DFT (r2SCAN) run on YScTe2SeS (P1, triclinic) finished: mass density = 5.12 g/cm^3, energy relative to the most stable decomposition products = 103 meV atom⁻¹, cohesive energy = 4.59 eV/atom
r²SCAN+rVV10 run on Po3Se4 (R-3m, rhombohedral) finished: mass density = 8.07 g/cm^3, energy relative to the most stable decomposition products = 90 meV atom⁻¹, cohesive energy = 2.57 eV/atom, D(EF) = 0.54 per eV per atom
DFT (r2SCAN) run on tetragonal LiBO2 finished: mass density = 2.90 g/cm^3, energy relative to the most stable decomposition products = -25 meV atom⁻¹, cohesive energy = 5.92 eV/atom [experiment: LiBO2 (phase not stated): density = 2.18 g/cm³ (298 K, monoclinic)]
DFT (r2SCAN) run on Y2Sc4SiS5 (Cmmm, orthorhombic) finished: mass density = 3.86 g/cm^3, energy relative to the most stable decomposition products = 57 meV atom⁻¹, cohesive energy = 5.57 eV/atom, D(EF) = 0.42 per eV per atom
vdW-DF-cx run on mitrofanovite Pt3Te4 (R-3m) finished: mass density = 11.15 g/cm^3, energy relative to the most stable decomposition products = -6 meV atom⁻¹, D(EF) = 0.30 per eV per atom
DFT (r2SCAN) run on YZnGe (P6_3/mmc, hexagonal) finished: mass density = 6.24 g/cm^3, energy relative to the most stable decomposition products = -68 meV atom⁻¹, cohesive energy = 3.93 eV/atom, D(EF) = 0.18 per eV per atom
DFT (r2SCAN) run on AlB2-type ThSi2 finished: mass density = 7.81 g/cm^3, energy relative to the most stable decomposition products = -30 meV atom⁻¹, cohesive energy = 5.72 eV/atom, D(EF) = 0.43 per eV per atom [experiment: density = 7.78 g/cm³ (β, hexagonal, theoretical (X-ray) density)]
r²SCAN+rVV10 run on ordered Hf0.5Zr0.5Br4 (P2, monoclinic) finished: mass density = 4.73 g/cm^3, cohesive energy = 4.03 eV/atom
DFT (r2SCAN) run on ZrNb2C3 (P4/nmm, tetragonal) finished: mass density = 7.33 g/cm^3, cohesive energy = 7.64 eV/atom, D(EF) = 0.31 per eV per atom
DFT-PBEsol run on ScTi2Os3 (P4/mmm) finished: mass density = 13.21 g/cm^3, energy relative to the most stable decomposition products = 6 meV atom⁻¹, D(EF) = 0.39 per eV per atom
DFT (r2SCAN) run on Ca2Mg(CO3)3 (P31c) finished: mass density = 2.80 g/cm^3, energy relative to the most stable decomposition products = 12 meV atom⁻¹, cohesive energy = 5.97 eV/atom
DFT (r2SCAN) run on Na3Au5S4 (R-3m, rhombohedral) finished: mass density = 7.12 g/cm^3, energy relative to the most stable decomposition products = 14 meV atom⁻¹, cohesive energy = 3.29 eV/atom